orthorhombic CuInS<sub>2</sub> (space group #33) by r2SCAN+D3(BJ) => hole conductivity effective mass (directional harmonic mean) 0.288 mₑ [experiment: CuInS2 (roquesite, I-42d): hole mass = 1.3 m_e (Hall effect)]
monoclinic TlHClBr (space group #8), (010) surface, 10.0 Å slab by r²SCAN => calculated minimum direct band gap 4.130 eV
tetragonal In<sub>3</sub>Sn (space group #139) by GGA-PBEsol (remark: without LO-TO splitting) => top zone-centre optical mode 109 cm-1
ScHf<sub>2</sub>Zn<sub>9</sub>, slab model of the (100) surface, thickness t ≈ 8 Å (ordered-cell indices), Hg substitution at the outermost Zn sites by r²SCAN => workfunction 4.31 eV
Ag2Sn (space group P-62m), Zn substituting for Ag (13-fold site), 1 in 18 by r²SCAN => a-axis length 8.117 Å, length of lattice vector c 3.162 Å, ⟨d<sub>NN</sub>⟩ (dopant site, 13-fold coordination) 3.128 Å, atomic volume change ΔΩ/Ω<sub>0</sub> 0.327 %
RuIr4 (space group I4/m), (110) surface, 17.1 Å film by optB88-vdW (remark: doubtful: it includes the strain energy of another functional's geometry) => specific surface energy 3.46 J/m²
Sr2CaGa2P4 (space group P1) by r2SCAN+D3(BJ) => electron band mass 0.42 mₑ
orthorhombic NiAgIn<sub>2</sub> (space group #44) by GGA-PBEsol => N(E) within ~0.2 eV of E<sub>F</sub> 0.420 states/eV per atom, average Fermi velocity 7.611 10⁵ m/s, polycrystalline shear modulus in the Voigt-Reuss-Hill approximation 36.43 GPa, Young's modulus (Voigt–Reuss–Hill average) 96.23 GPa, Poisson's ratio ν<sub>H</sub> in the Hill approximation 0.321, longitudinal sound speed in the polycrystalline material 3.915 km s⁻¹
rhombohedral ScInO<sub>3</sub> (space group #146), H-on-O substitution (H<sub>O</sub>) (site 2 of 2), 1 in every 24 substituted by r2SCAN+rVV10 => net μ<sub>spin</sub> per cell 1 Bohr magnetons, max. atomic spin moment m<sub>s</sub> 0.167 Bohr magnetons
PbSnS2 (space group C2/m), neutral S vacancy (site 4 of 4), 48-atom cell by r²SCAN => average outward displacement of the defect's nearest neighbors -0.200 Å, largest host-atom relaxation distance 0.570 Å
Ta4FeRh (space group P4/mcc) by GGA-PBEsol => lowest Γ-point phonon frequency excluding acoustic modes (imaginary reported as negative) 75.46 cm-1
hexagonal RuZn<sub>2</sub>Si (space group #194), (10-10) surface, 6.9 Å slab by HSE06 => calculated band gap E<sub>g</sub> 0.00 eV
trigonal Cs<sub>2</sub>LiAlCl<sub>6</sub> (space group #164) by GGA-PBEsol => formation energy -1.92 eV per atom
Mo<sub>2</sub>Pd<sub>3</sub>, slab model of the (001) surface, roughly 10 Å in thickness, a {100} face of the cubic parent, outermost palladium substituted with platinum by vdW-DF3-opt1 => N(E) within ~0.2 eV of E<sub>F</sub> 1.026 states/eV per atom
orthorhombic Gd<sub>3</sub>InO<sub>6</sub> (space group #36), Sn-on-In substitution (Sn<sub>In</sub>), 1 in every 4 substituted by BEEF-vdW (remark: doubtful) => net μ<sub>spin</sub> per cell 83.07 Bohr magnetons
monoclinic TaSn<sub>3</sub>S<sub>8</sub> (space group #12), two-dimensional structure, 1 monolayer by r2SCAN+D3(BJ) => formation energy -0.66 eV per atom
triclinic ordered Y<sub>2</sub>Si<sub>0.75</sub>Ge<sub>1.25</sub>O<sub>7</sub> (space group #1) by HSE06 => volume per atom 12.7 Å3/atom
ThCr2Si2-type BaRh<sub>2</sub>As<sub>2</sub>, (101) surface, 11.5 Å slab by GGA-PBEsol => specific surface energy 0.96 J/m²
Li4V4Os4SnPb3 (space group P-43m) by LDA (remark: doubtful: it includes the strain energy of another functional's geometry) => formation energy 0.06 eV per atom
tetragonal FePtNi (space group #99), neutral Pt monovacancy (V<sub>Pt</sub>) (next to 5 Fe and 8 Pt), 24 atoms per supercell by r²SCAN => average outward displacement of the defect's nearest neighbors -0.042 Å, largest host-atom relaxation distance 0.107 Å
tetragonal MgGa<sub>2</sub>GeN<sub>4</sub> (space group #121) by HSE06 => calculated minimum direct band gap 3.429 eV
cubic CaPtSi (space group #198), (001) surface, 6.3 Å slab by r2SCAN+SOC => N(E) within ~0.2 eV of E<sub>F</sub> 0.537 states/eV per atom
Mn13Fe3 (space group Amm2), Zn substituting for Fe (next to 2 Fe and 10 Mn), 1 in 6 by BEEF-vdW => N(E) within ~0.4 eV of E<sub>F</sub> 1.294 states/eV per atom, spin polarization near E<sub>F</sub> -24.53 %, net μ<sub>spin</sub> per cell 104.8 Bohr magnetons, max. atomic spin moment m<sub>s</sub> 3.460 Bohr magnetons
half-Heusler ZrRuSb by r2SCAN+SOC => N(E) within ~0.4 eV of E<sub>F</sub> 1.078 states/eV per atom